First-principles data

Mg<sub>2</sub>PdSn<sub>2</sub> (No. 141), (001) surface plane, 4.9 Å thin film by DFT (PBEsol) (remark: doubtful) => DOS within ~0.2 eV of E<sub>F</sub> 0.585 states/eV per atom
Ta3GeSi5, (001) film, about 13 Å thick ({0001} on the underlying hexagonal axes), with Ga for the outermost Si by WC => DOS within ~0.2 eV of E<sub>F</sub> 0.440 states/eV per atom
BCo<sub>6</sub>Sn<sub>2</sub> (No. 225), (111) surface plane, 12.9 Å thin film by r2SCAN meta-GGA (remark: doubtful) => DOS within ~0.2 eV of E<sub>F</sub> 0.439 states/eV per atom, near-E<sub>F</sub> spin polarization -24.41 %, largest atomic spin magnetic moment 1.673 μB
Ge<sub>2</sub>Ir<sub>2</sub>Th (No. 129) by HSE06 hybrid DFT (remark: doubtful) => DOS within ~0.2 eV of E<sub>F</sub> 0.387 states/eV per atom
GePtZr (No. 62), (001) surface plane, 7.7 Å thin film by r2SCAN+SOC => DOS within ~0.2 eV of E<sub>F</sub> 0.594 states/eV per atom
GaMgPd<sub>2</sub> (No. 225), (110) surface plane, 8.7 Å thin film by BLYP => DOS within ~0.2 eV of E<sub>F</sub> 0.415 states/eV per atom
Sr6PtBi2 (P-62m) by DFT (PBEsol) => DOS within ~0.2 eV of E<sub>F</sub> 0.750 states/eV per atom, isotropic shear modulus μ (Hill approximation) 15.59 GPa, VRH-averaged elastic modulus E 40.12 GPa, elastic stiffness c11 50.33 GPa, elastic stiffness c12 21.91 GPa, elastic stiffness c13 21.35 GPa
Hf<sub>3</sub>MnZr<sub>2</sub> (No. 65) by rev-vdW-DF2 => DOS within ~0.2 eV of E<sub>F</sub> 0.671 states/eV per atom
Ga<sub>3</sub>RhSc<sub>3</sub>Si<sub>2</sub> (No. 189) by HSE12 => DOS within ~0.2 eV of E<sub>F</sub> 0.197 states/eV per atom
Hf<sub>2</sub>N<sub>2</sub>Zr (No. 160) by TASK => DOS within ~0.2 eV of E<sub>F</sub> 0.477 states/eV per atom
NiRu<sub>4</sub>V<sub>3</sub> (No. 139) by BEEF-vdW => DOS within ~0.2 eV of E<sub>F</sub> 1.023 states/eV per atom
Mg5Sn2 (Ibam), (010) surface, 14.1 Å film by HSE06 hybrid DFT (remark: doubtful) => DOS within ~0.2 eV of E<sub>F</sub> 0.379 states/eV per atom
Heusler DyInPd<sub>2</sub> by DFT (PBEsol) => DOS within ~0.2 eV of E<sub>F</sub> 2.489 states/eV per atom, mean carrier speed at the Fermi energy 1.524 10⁵ m/s, near-E<sub>F</sub> spin polarization -79.49 %, largest atomic spin magnetic moment 4.695 μB
Ge<sub>2</sub>LaNi (No. 63) by r2SCAN meta-GGA => DOS within ~0.2 eV of E<sub>F</sub> 0.436 states/eV per atom
Cr<sub>2</sub>RuV<sub>3</sub> (No. 123), (110) surface plane, 8.2 Å thin film by HISS => DOS within ~0.2 eV of E<sub>F</sub> 0.514 states/eV per atom
Heusler CuNi<sub>2</sub>Sb, (110) surface plane, 4.2 Å thin film by HSE12s+SOC => DOS within ~0.2 eV of E<sub>F</sub> 0.531 states/eV per atom